According to LDA, AlCuCa in #189 has a cell volume per atom of 18.6 Å³/atom.
According to PET-MAD-S 1.6 (machine-learned potential), Rb2NaInF6 in I4/m (+3.6% biaxial strain in the (110) plane) has a cell volume per atom of 17.1 Å³/atom.
According to PET-MAD-S 1.6 (machine-learned potential), K2TlInCl8 in I-4 has a cell volume per atom of 30.5 Å³/atom.
According to PBEsol, ZnCdMgSeS2 in #5 has a cell volume per atom of 23.1 Å³/atom.
At the PET-OMat-S (machine-learned potential) level, Sr2AuAl in R3m shows a cell volume per atom of 35.7 Å³/atom.
According to PET-OMAD-S (machine-learned potential), Ga3BNAs3 in #38 has a cell volume per atom of 17.2 Å³/atom.
According to PET-MAD-S 1.6 (machine-learned potential), PdPt in #141 has a cell volume per atom of 15.1 Å³/atom.
According to PBEsol, CaAl2Si2-type Mg2BaAs2 in #164 has a cell volume per atom of 26.5 Å³/atom.